{"formula": "CaB₆", "sg": "Pm3̄m", "case": "+1.6% biaxial strain in the (110) plane", "xc": "DFT (PBE)", "strain energy per atom [meV/atom]": 4.314, "average in-plane normal stress (+ tensile, − compressive) [GPa]": 4.362}
{"formula": "WMoTe4", "case": "sheet", "xc": "DFT (PBE)", "remark": "without LO-TO splitting", "top zone-centre optical mode [1/cm]": 278}